Computed values

WN (P63mc)
functional: r2SCAN
density of states within about 0.4 eV of the Fermi level: 0.355 states/eV per atom

simple cubic Ge (Pm-3m)
functional: LDA
density of states within about 0.4 eV of the Fermi level: 0.455 states/eV per atom
highest zone-centre vibration of the computed cell: 150.0 cm⁻¹

Ti4Ni3P8 (P-4m2)
functional: AM05
density of states within about 0.4 eV of the Fermi level: 0.461 states/eV per atom

Fe7Co6Ni (P2/m), +0.5% biaxial strain in the (001) plane
functional: revPBE
density of states within about 0.4 eV of the Fermi level: 0.753 states/eV per atom
spin polarisation near the Fermi level: -62.28 %
largest spin moment on one atom: 2.807 μB